triclinic C₁₁H₁₅BF₂ (space group P1̄, #2) by r2SCAN+rVV10 → CBM effective mass 3.70 m₀
Na2DyTmSe4 (space group P2/m) by r2SCAN+rVV10 → CBM effective mass 0.51 m₀